Task: estimate the DFT-r2SCAN result for Zn4CsP3 (P4/mmm) (T = 300 K).
Answer: median group velocity v_g of the heat carriers in the direction of maximum thermal conductivity 1.5 km s⁻¹ and τ_median of heat carriers along the axis of largest κ 7.7 ps

Task: estimate the HSE06 + spin-orbit coupling result for conduction-band electrons in Be3ZnRbF9 (P-6c2).
Answer: Seebeck coefficient S at T = 600 K and doping concentration 1e+18 cm⁻³ -518 uV/K, Seebeck coefficient S at T = 600 K and doping concentration 1e+19 cm⁻³ -322 uV/K and Seebeck coefficient S at T = 600 K and doping concentration 1e+20 cm⁻³ -144 uV/K

Task: estimate the r2SCAN+U result for NiLaB3O7 (Cmme).
Answer: La-projected ⟨ω_ph⟩ 130 cm⁻¹, Ni-projected ⟨ω_ph⟩ 246 cm⁻¹, B-projected ⟨ω_ph⟩ 827 cm⁻¹ and O-projected ⟨ω_ph⟩ 562 cm⁻¹

Q: What does r2SCAN+U give for RuSnCrO6 (P42nm) (T = 600 K)?
A: The cutoff frequency for 50% of the phonon heat transport is 81 cm⁻¹ and the cutoff frequency for 90% of the phonon heat transport is 209 cm⁻¹.

Q: What does DFT-r2SCAN give for NdTl3 (Pm-3m)?
A: The Drude plasma frequency is 6.0 eV, the rms electron speed at E_F is 0.89 ×10⁶ m/s, the ω_log is 7.3 meV, the α²F(ω)/ω-weighted RMS phonon energy is 8.5 meV, the λ⟨(ħω)²⟩ is 42 meV² and the energy below which phonons contribute 50% of the EPC constant λ is 7.2 meV.

Task: estimate the DFT-r2SCAN result for BiGaCrO6 (P42nm) (at 300 K).
Answer: frequency ω at which the normalized cumulative κ_L of 100 nm grains reaches 50% 87 cm⁻¹ and frequency ω at which the normalized cumulative κ_L of 100 nm grains reaches 90% 221 cm⁻¹

Task: estimate the DFT-r2SCAN result for Sr6BiAl(BO3)6 (R-3) (at 600 K).
Answer: heat-carrier mean free path (median) 7.8 nm, median phonon group velocity (heat-carrying modes) 2.7 km s⁻¹ and median phonon lifetime (heat-carrying modes) 2.1 ps

Task: estimate the DFT-r2SCAN result for ZnBa2F6 (I4/mmm).
Answer: highest polar LO phonon frequency 502 cm⁻¹

Q: What does r2SCAN+rVV10 give for Y6NiBr10 (P-1)?
A: The shortest Y–Ni bond length is 2.60 angstrom and the shortest Y–Br bond length is 2.80 angstrom.

Q: What does DFT-r2SCAN give for bixbyite Y2O3?
A: The rms vibrational amplitude of yttrium along a single axis at T = 0 K is 0.034 angstrom and the rms vibrational amplitude of oxygen along a single axis at T = 0 K is 0.054 angstrom.

Q: What does r2SCAN+rVV10 give for ThK2SeS2 (C2/m) (T = 300 K)?
A: The frequency ω at which the normalized cumulative κ_L of 100 nm grains reaches 50% is 46 cm⁻¹ and the frequency ω at which the normalized cumulative κ_L of 100 nm grains reaches 90% is 150 cm⁻¹.

Q: What does r2SCAN + spin-orbit coupling give for Cu3PdN (Pm-3m) (remark: The undoped crystal's own electrons and holes change the coefficient by 10 μV/K or more up to 10²⁰ per cm³ at 300 K, up to 10²¹ at 600 K and up to 10²¹ at 900 K, and the second set's often at heavier doping and lower temperature too. Those values, of which some even have their sign reversed, hang on the overlap, and on giving electrons and holes the same relaxation time. r2SCAN can close a real gap. HSE06 gives these bands no gap)?
A: The intrinsic conductivity per unit relaxation time (σ/τ) at T = 300 K is 29 ×10¹⁸ per Ω m s, the intrinsic conductivity per unit relaxation time (σ/τ) at T = 600 K is 38 ×10¹⁸ per Ω m s and the intrinsic conductivity per unit relaxation time (σ/τ) at T = 900 K is 50 ×10¹⁸ per Ω m s.

Q: What does r2SCAN+rVV10 give for CdAlCl4 (P-1)?
A: The F_vib(50 K) is 34 meV/atom, the F_vib(100 K) is 28 meV/atom, the F_vib(200 K) is 4 meV/atom, the F_vib(298 K) is -30 meV/atom, the F_vib(600 K) is -175 meV/atom and the F_vib(1000 K) is -426 meV/atom.

Q: What does r2SCAN+rVV10 give for HgGeTe (P3m1)?
A: The average on-site force constant of Hg is 32 N/m, the average on-site force constant of Ge is 59 N/m and the average on-site force constant of Te is 70 N/m.

Q: What does HSE06 + spin-orbit coupling give for holes in the valence band of GaBa2GeN (P21/m)?
A: The Seebeck coefficient S at T = 900 K and doping concentration 1e+18 cm⁻³ is 110 uV/K, the Seebeck coefficient S at T = 900 K and doping concentration 1e+19 cm⁻³ is 202 uV/K, the Seebeck coefficient S at T = 900 K and doping concentration 1e+20 cm⁻³ is 207 uV/K and the Seebeck coefficient S at T = 900 K and doping concentration 1e+21 cm⁻³ is 77 uV/K.

Task: estimate the DFT-r2SCAN result for MgCaSi2P4 (I-4) (remark: has imaginary modes).
Answer: min. phonon freq. (imag. as negative) -51 cm⁻¹, largest phonon frequency in the Brillouin zone 541 cm⁻¹ and zone-center wavenumber ν_LO of the highest longitudinal mode 541 cm⁻¹

Q: What does DFT-r2SCAN give for K2YF5 (Pnma)?
A: The K-projected ⟨ω_ph⟩ is 138 cm⁻¹, the Y-projected ⟨ω_ph⟩ is 201 cm⁻¹ and the F-projected ⟨ω_ph⟩ is 253 cm⁻¹.

Q: What does r2SCAN + spin-orbit coupling give for holes in the valence band of Sn5Ir6B2 (P-62m) (remark: The undoped crystal's own electrons and holes change the coefficient by 10 μV/K or more up to 10²¹ per cm³ at 300 K, up to 10²¹ at 600 K and up to 10²¹ at 900 K, and the second set's often at heavier doping and lower temperature too. Those values, of which some even have their sign reversed, hang on the overlap, and on giving electrons and holes the same relaxation time. r2SCAN can close a real gap. HSE06 gives these bands no gap)?
A: The Seebeck coefficient S at T = 600 K and doping concentration 1e+18 cm⁻³ is 1 uV/K, the Seebeck coefficient S at T = 600 K and doping concentration 1e+19 cm⁻³ is 1 uV/K, the Seebeck coefficient S at T = 600 K and doping concentration 1e+20 cm⁻³ is 1 uV/K and the Seebeck coefficient S at T = 600 K and doping concentration 1e+21 cm⁻³ is 10 uV/K.

Q: What does r2SCAN+rVV10 give for AlSiSe (R-3m)?
A: The E_form is -0.57 eV/atom.

Q: What does DFT-r2SCAN give for orthorhombic BaF2 (Pnma) (T = 300 K)?
A: The heat-carrier mean free path (median) is 7.7 nm, the median phonon group velocity (heat-carrying modes) is 1.9 km s⁻¹ and the median phonon lifetime (heat-carrying modes) is 3.7 ps.

Measurements on Al2O3 (corundum, R-3c) find a size of the birefringence of 0.008 (single crystal, visible). Measurements on Al2O3 (phase not stated) find an electronic permittivity of 3.1 (square of refractive index). Measurements on Al2O3 (sapphire, R-3c) find a refractive index of 1.76 (visible).
Q: What does DFT-r2SCAN give for Al2O3 (C2/m)?
A: The ion-clamped dielectric constant is 2.98, the lattice contribution to the static dielectric constant is 5.44, the refractive index n is 1.73, the birefringence is 0.009, the below-gap reflectance is 0.071 and the electronic polarisability is 4.37 Å³ per formula unit.

Q: What does HSE06 + spin-orbit coupling give for holes in the valence band of wurtzite-derived Mg2PN3?
A: The Seebeck coefficient S at T = 300 K and doping concentration 1e+18 cm⁻³ is 596 uV/K, the Seebeck coefficient S at T = 300 K and doping concentration 1e+19 cm⁻³ is 399 uV/K, the Seebeck coefficient S at T = 300 K and doping concentration 1e+20 cm⁻³ is 209 uV/K and the Seebeck coefficient S at T = 300 K and doping concentration 1e+21 cm⁻³ is 68 uV/K.

Q: What does DFT-r2SCAN give for AlDyO3 perovskite?
A: The average on-site force constant of Dy is 252 N/m, the average on-site force constant of Al is 326 N/m and the average on-site force constant of O is 235 N/m.

Q: What does r2SCAN + spin-orbit coupling give for SnNaP (P63mc) (remark: The undoped crystal's own electrons and holes change the coefficient by 10 μV/K or more up to 10¹⁹ per cm³ at 900 K, and the second set's often at heavier doping and lower temperature too. Those values hang on the gap, and on giving electrons and holes the same relaxation time. r2SCAN usually makes a gap too narrow. HSE06 gives these bands a gap of 1.04 eV)?
A: The S (undoped, 600 K) is -172 uV/K and the S (undoped, 900 K) is -124 uV/K.

Q: What does DFT-r2SCAN give for Ga2CaO4 (Pna21)?
A: The RMS atomic displacement (Ca, a axis, 298 K) is 0.092 angstrom, the RMS atomic displacement (Ca, b axis, 298 K) is 0.096 angstrom, the rms displacement of Ca along c at 298 K is 0.093 angstrom, the RMS atomic displacement (Ga, a axis, 298 K) is 0.074 angstrom, the RMS atomic displacement (Ga, b axis, 298 K) is 0.088 angstrom and the rms displacement of Ga along c at 298 K is 0.074 angstrom.

Q: What does r2SCAN + spin-orbit coupling give for holes in the valence band of SnAlAgS4 (Imma) (remark: The undoped crystal's own electrons and holes change the coefficient by 10 μV/K or more up to 10¹⁹ per cm³ at 900 K, and the second set's often at heavier doping and lower temperature too. Those values hang on the gap, and on giving electrons and holes the same relaxation time. r2SCAN usually makes a gap too narrow. HSE06 gives these bands a gap of 1.41 eV)?
A: The largest ratio of power factor to scattering time at 300 K is 37 ×10¹⁰ W/(m K² s), the largest ratio of power factor to scattering time at 600 K is 59 ×10¹⁰ W/(m K² s) and the largest ratio of power factor to scattering time at 900 K is 75 ×10¹⁰ W/(m K² s).

Task: estimate the r2SCAN+rVV10 result for MnK2Te2 (Ibam).
Answer: RMS atomic displacement (K, a axis, 298 K) 0.175 angstrom, RMS atomic displacement (K, b axis, 298 K) 0.170 angstrom, rms displacement of K along c at 298 K 0.157 angstrom, RMS atomic displacement (Mn, a axis, 298 K) 0.138 angstrom, RMS atomic displacement (Mn, b axis, 298 K) 0.140 angstrom and rms displacement of Mn along c at 298 K 0.131 angstrom

Task: estimate the DFT-r2SCAN result for SnZn2S4 (I-42m).
Answer: F_vib(50 K) 38 meV/atom, F_vib(100 K) 35 meV/atom, F_vib(200 K) 18 meV/atom, F_vib(298 K) -9 meV/atom, F_vib(600 K) -132 meV/atom and F_vib(1000 K) -355 meV/atom

Q: What does DFT-r2SCAN give for Cr2ZnSe2S2 (F-43m) (T = 600 K)?
A: The heat-carrier mean free path (median) is 100 nm, the median phonon group velocity (heat-carrying modes) is 2.8 km s⁻¹ and the median phonon lifetime (heat-carrying modes) is 27 ps.

Task: estimate the r2SCAN+rVV10 result for SmOBr (P4/nmm) (at 300 K).
Answer: frequency ω at which the normalized cumulative κ_L of 100 nm grains reaches 50% 78 cm⁻¹ and frequency ω at which the normalized cumulative κ_L of 100 nm grains reaches 90% 419 cm⁻¹

Q: What does DFT-r2SCAN give for MgBeSn2P4 (I-4)?
A: The elastic stiffness C11 is 103 GPa, the elastic stiffness C12 is 52.4 GPa, the elastic stiffness C13 is 52.5 GPa, the elastic stiffness C33 is 113 GPa, the elastic stiffness C44 is 50.8 GPa and the elastic stiffness C66 is 50.9 GPa.

Q: What does r2SCAN + spin-orbit coupling give for SbSiTe3 (R-3) (remark: The undoped crystal's own electrons and holes change the coefficient by 10 μV/K or more up to 10¹⁸ per cm³ at 600 K and up to 10¹⁹ at 900 K, and the second set's often at heavier doping and lower temperature too. Those values hang on the gap, and on giving electrons and holes the same relaxation time. r2SCAN usually makes a gap too narrow. HSE06 gives these bands a gap of 0.66 eV)?
A: The intrinsic carrier density at 300 K is 2.5e+14 cm^-3, the intrinsic carrier density at 600 K is 1.4e+17 cm^-3 and the intrinsic carrier density at 900 K is 2e+18 cm^-3.